Simulation summary

| formula | case | theory | remark | infrared intensity (per cell, summed over both in-plane directions) [km/mol] |
|---|---|---|---|---|
| Si(110) with 100% of its topmost atoms present as Si–H (one H each) | band of the Si-H stretch of SiH bonded to three Si (one mode per cell) at the reacting site before the step Si-H* + HfCl4 → Si-HfCl3* + HCl, supercell cross-section 1.3 nm² | GGA-PBEsol | not checked against measurements; rough, from few k-points | 64 |